Simulation summary

PBE+D3(BJ) run on ZrMo3Se3Te5 (Pm), +1.5% biaxial strain in the (001) plane finished: volume = 23 Å³ per atom
PET-OMAD-S (machine-learned potential) run on Al3ScC3 (P63/mmc), +2.25% biaxial strain in the (0001) plane, other dimensions held finished: lowest optical phonon at the zone centre (negative if imaginary) = 50.14 cm⁻¹
MACE-MPA-0 (machine-learned potential) run on AlGaCu2O4 (P-3m1) finished: shear modulus (Hill average) = 64.24 GPa, Young's modulus (Hill average) = 168.8 GPa, elastic constant C11 = 232.9 GPa, elastic constant C12 = 79.46 GPa, elastic constant C13 = 86.82 GPa, elastic constant C33 = 445.0 GPa
GGA-PBE run on NiPtSi2 (Pmn21), -2.4% biaxial strain in the (001) plane, other dimensions held finished: density of states within about 0.2 eV of the Fermi level = 0.271 states/eV per atom